First-principles data

## CuGa2O4 (Imma, #74)
r²SCAN+U results
formation energy per atom: -1.76 eV atom⁻¹
expt.: CuGa2O4 (Fd-3m): formation enthalpy -1228 kJ/mol (298 K)

## Ca3LaAlAs4 (P-6m2, #187)
DFT-r2SCAN results
formation energy per atom: -1.20 eV atom⁻¹